Calculated properties

## Hg2Tl2RbCsS4 (space group P2)
r²SCAN results
V/N: 35.1 Å³/atom